With ωB97M-V//ωB97X-D3(BJ) (ωB97X-V for some structures), we obtain for the reactant complex for gas-phase oxidative addition of SiH2Cl2 to Ru(C6H6) to give RuH(SiHCl2)(C6H6) (multiplicity = 3) (remark: not checked against measurements) an enthalpy change from the free reactants at 298 K of -14.1 kJ mol⁻¹. With PBE0-D3(BJ)//ωB97X-D3(BJ), we obtain for the product complex of the gas-phase reaction CH3C(O)OH + Si(OH)3(Si(OH)3) → SiH(OH)3 + Si(OH)3(OC(O)(CH3)) (singlet; second reactant: a molecular model of an oxygen vacancy, which is an Si-Si bond; surface modeled: silica) (remark: not checked against measurements) an enthalpy change from the free reactants at 298 K of -167.2 kJ mol⁻¹.